- Sb-doped Si (Fd-3m, 3.12 at.% substitutional Sb, 1.5×10²¹ cm⁻³), neutral dopants arranged periodically, fixed undoped r2SCAN cell, without spin-orbit interaction: r2SCAN meta-GGA (remark: not checked against measurements) electron–dopant scattering potential (rms matrix element × cell volume) for states 1.15 Å⁻¹ apart and 0.13 eV from the band edge 34 eV Å³
- Ge (Fd-3m) with Si on 0.781% of the Ge sites (3.4×10²⁰ cm⁻³), periodic array of neutral dopants, at the undoped r2SCAN lattice, no spin-orbit coupling, conduction band edge taken at L: TASK on r2SCAN geometries (remark: not checked against measurements) electron–dopant scattering potential (rms matrix element × cell volume) for states 0.96 Å⁻¹ apart and 0.02 eV from the band edge 20 eV Å³